Compound & Case & Method & Remark & Result \\
\hline
isolated neutral Cl–Y atom pair & lowest electronic state found, relative to the separated-atom limit & scalar-relativistic Hartree-Fock & not checked against measurements & interaction energy (0.2 Å apart) 11996.7 eV; interaction energy (0.25 Å apart) 7340.9 eV; interaction energy (0.3 Å apart) 4803.0 eV; interaction energy (0.35 Å apart) 3335.8 eV; interaction energy (0.4 Å apart) 2411.0 eV; interaction energy (0.45 Å apart) 1726.0 eV \\
isolated neutral Zr–Pb atom pair & lowest electronic state found, relative to the separated-atom limit & scalar-relativistic MP2 & not checked against measurements & interaction energy (0.5 Å apart) 3798.3 eV; interaction energy (0.6 Å apart) 2096.1 eV; interaction energy (0.7 Å apart) 1233.4 eV; interaction energy (0.8 Å apart) 741.8 eV; interaction energy (0.9 Å apart) 456.0 eV; interaction energy (1 Å apart) 289.1 eV \\
isolated neutral Ru–Ir atom pair & lowest electronic state found, relative to the separated-atom limit & scalar-relativistic Hartree-Fock & not checked against measurements; lacks spin-orbit coupling, which matters here & interaction energy (1.1 Å apart) 148.1 eV; interaction energy (1.2 Å apart) 89.98 eV; interaction energy (1.3 Å apart) 54.70 eV; interaction energy (1.4 Å apart) 33.42 eV; interaction energy (1.5 Å apart) 20.79 eV; interaction energy (1.6 Å apart) 13.46 eV \\
an isolated pair of neutral Sr and Ru atoms & lowest electronic state found, relative to the separate atoms & scalar-relativistic ωB97M-V & not checked against measurements & interaction energy (0.3 Å apart) 10120.0 eV; interaction energy (0.35 Å apart) 6833.3 eV; interaction energy (0.45 Å apart) 3430.4 eV; interaction energy (0.5 Å apart) 2455.5 eV; interaction energy (0.6 Å apart) 1367.2 eV; interaction energy (0.7 Å apart) 820.6 eV \\